crystal, space group, system, functional, remark, net spin on the atom (in its Voronoi cell) [electrons]
HfO2, Pca21, "substitutional fluorine impurity at the oxygen site paired with an interstitial hydrogen atom, charge -1, spin 1/2, on the O site with 3 Hf at a mean 2.10 Å, about C1 symmetry, nucleus: Hf with 7 O at 2.03 to 2.26 Å, 5.88 Å from the atom with the most spin", r²SCAN on HSE06 geometries, this charge is never the stable one; the electron may be partly the host's own, 0.010